First-principles data

formula & symmetry & theory & calculated bandgap [eV] \\
\hline
Ba3Si4P6 & P21/m & HSE & 1.05 \\